Computed values

Q: What does r2SCAN give for tetragonal Fe1 Mn3 Rh2 (P4/mmm)?
A: The N(E) within ~0.2 eV of E_F is 1.011 states/eV per atom, the near-E_F spin polarization is 8.85 % and the maximum atom-resolved spin moment is 3.787 μB.

Task: estimate the HSE06 result for hcp In.
Answer: N(E) within ~0.2 eV of E_F 0.422 states/eV per atom and average Fermi velocity 15.23 10⁵ m/s

Task: estimate the rMS-RPBEl result for tetragonal Au2 Pt1 (I4/mmm).
Answer: N(E) within ~0.2 eV of E_F 0.420 states/eV per atom and average Fermi velocity 8.225 10⁵ m/s

Task: estimate the r2SCAN+rVV10 result for orthorhombic C2 Ta2 Ti1 (Immm).
Answer: N(E) within ~0.2 eV of E_F 0.446 states/eV per atom